Computed values

r2SCAN+rVV10 predicts that double perovskite LiBa₂ReO₆ has a mass density of 7.10 g/cm3, an energy above the lowest-energy combination of other phases of -100 meV atom⁻¹ and a cohesive energy of 5.77 eV per atom.